Calculated properties

Task: estimate the r2SCAN molecular dynamics result for the recoil ejection of NH3 from the surface of (100) surface of TiN, initially bare, with 8.4 hydrogen atoms added per square nanometer (recoil: 1.492 eV to whole NH3, direction: outward normal, surface attachment: 1 N-Ti bond, depth of group's N below highest atom: 0.65 Å, cell: 0.71 nm², temperature: 0 K, one trajectory) (remark: may be off, as the trajectory didn't conserve energy well).
Answer: maximum slab-atom displacement d_max as the NH3 clears the surface 0.27 Å